Computed values

r2SCAN gives a single interstitial La atom in a-SiO2 (charge +1, mean over cells) (remark: a learned potential made the glass; an electronic state is unsure; a saddle is unconfirmed) a Bader charge on the lanthanum (La) atom at the migration transition state of 1.91 e, a net spin moment at the migration saddle point of 0.5 μB, a first-neighbor distance of La at the saddle point for migration of 2.19 Å and an E_strain(TS) of the amorphous host, migration of 8.23 eV.

r2SCAN gives an extra La atom in amorphous SiBCN with 8% H (charge +1, mean over cells' lowest sites) (remark: the glass is a bond-switching model; the guest binds to a flaw of the glass in some cells) a net Bader charge of La of 2.01 e and a total magnetisation of 0 μB.